Y4Se3STe2 (C2) / SevenNet-l3i5 (machine-learned potential) / shear sound speed (polycrystalline) 1.995 km/s / Debye temperature from elastic constants 208.5 K